Calculated properties

Pd2US4 [I41/a] / r2SCAN shifted to the HSE06 gap / real part of the refractive index at 589 nm with the electric field perpendicular to c: 3.94 / refractive index for 589 nm light polarised parallel to the c-axis: 3.49
K2CaZn2O4 [C2/m] / r2SCAN shifted to the HSE06 gap / refractive index at 589 nm nearly normal to the ab plane: 1.77 / refractive index n_b at 589 nm: 1.83 / RI at 589 nm (vibration direction 7° from a): 1.84
MgSc2V2O8 [C2] / r2SCAN+U shifted to the HSE06 gap / refractive index n_b at 589 nm: 1.97 / refractive index n for 589 nm light polarised at 58° to the c axis: 2.06 / RI at 589 nm (vibration direction 19° from a): 2.09
BiAsO3 [P21/m] / r2SCAN shifted to the HSE06 gap+SOC / RI at 589 nm (vibration direction 3° from a): 2.26 / refractive index at 589 nm nearly normal to the ab plane: 2.33 / refractive index n_b at 589 nm: 2.43
C10H10N4O3 [C2] / r2SCAN+rVV10 shifted to the HSE06 gap / refractive index n for 589 nm light polarised at 44° to the c axis: 1.67 / refractive index n_b at 589 nm: 2.01 / RI at 589 nm (vibration direction 44° from a): 2.04
SrSeO4 [Cmce] / r2SCAN shifted to the HSE06 gap / refractive index for 589 nm light polarised parallel to the a-axis: 1.67 / refractive index n_b at 589 nm: 1.67 / refractive index for 589 nm light polarised parallel to the c-axis: 1.72
NiV2(PO4)3 [P-1] / r2SCAN+U shifted to the HSE06 gap / refractive index n for 589 nm light polarised at 19° to the c axis: 0.80 / refractive index (589 nm, nearly ⊥ bc plane): 1.48 / refractive index at 589 nm in a direction 47° from the b axis: 1.66
C18H6Ca3O12 [R-3] / r2SCAN+rVV10 shifted to the HSE06 gap / real part of the refractive index at 589 nm with the electric field perpendicular to c: 1.96 / refractive index for 589 nm light polarised parallel to the c-axis: 1.52
Ga2TeSeS [Cc] / r2SCAN+rVV10 shifted to the HSE06 gap / RI at 589 nm (vibration direction 23° from a): 2.92 / refractive index n_b at 589 nm: 3.18 / refractive index n for 589 nm light polarised at 53° to the c axis: 3.17
Co2PaO4 [Imma] / r2SCAN+U shifted to the HSE06 gap / refractive index for 589 nm light polarised parallel to the a-axis: 2.64 / refractive index n_b at 589 nm: 2.08 / refractive index for 589 nm light polarised parallel to the c-axis: 2.65
K2Nb3O5Cl7 [C2/c] / r2SCAN shifted to the HSE06 gap / refractive index for 589 nm light polarised parallel to the c-axis: 1.99 / refractive index n_b at 589 nm: 2.00 / refractive index along a* (λ = 589 nm): 2.08
C34H32CoN6O6 [P-1] / r2SCAN+rVV10 shifted to the HSE06 gap / refractive index at 589 nm in a direction 36° from the b axis: 1.71 / RI at 589 nm (vibration direction 25° from a): 1.85 / refractive index n for 589 nm light polarised at 38° to the c axis: 2.23